Within HSE06, lithium cobalt beryllium hydride (LiCoBeH6) (space group F-43m) is found to have a computed E_gap of 3.6 eV.
Within r²SCAN+U, MnTiO2F2 (space group Pmmm) is found to have a V/N of 12 A^3/atom.
Within r²SCAN+rVV10, HgPt2I6 (space group I4/mcm) is found to have a computed E_gap of 1.4 eV.
beryllium tetrafluoroborate (space group Cc) was studied in r2SCAN, where its mass density equals 2.22 g/cm3, its decomposition energy ΔE_d (compound minus competing phases) equals 30 meV atom⁻¹ and its atomization energy per atom equals 5.22 eV/atom.
potassium manganese sulfide (K2Mn7S8) (space group C2) was studied in r2SCAN, where its net spin moment equals 0.3 μB per atom.
chromium titanium oxide (CrTiO4) (space group I41md) was studied in PBE, where its max. atomic moment equals 1.68 μB, its μ_0M_s equals 0.38 T, its magnitude of the spin polarisation of the Fermi-level density of states equals 100 % and its energy of the lowest non-ferromagnetic order relative to the ferromagnetic state equals 32 meV per magnetic atom.
Cs3CuO3 (space group P-1) (no spin) was studied in r2SCAN, where its enthalpy of formation equals -1.1 eV/atom.
lithium cobalt hydride (Li2CoH4) (space group I4/mmm) was studied in r2SCAN, where its mass density equals 2.57 g/cm3, its decomposition energy ΔE_d (compound minus competing phases) equals -70 meV atom⁻¹, its atomization energy per atom equals 2.80 eV/atom and its Fermi-level density of states equals 0.10 per eV per atom.
RbMn2Cl2F5 (space group I4/mmm) was studied in r2SCAN, where its V/N equals 18 A^3/atom.
cesium cadmium scandium sulfide (CsCdScS3) (space group R3m) was studied in r2SCAN, where its net spin moment equals 0.0 μB per atom.
Within r2SCAN, barium vanadium nitride (BaVN2) (space group P4/nmm) is found to have a V/N of 15 A^3/atom.
Within r2SCAN, BaHf(PO4)2 (space group P-3m1) is found to have an enthalpy of formation of -3.1 eV/atom.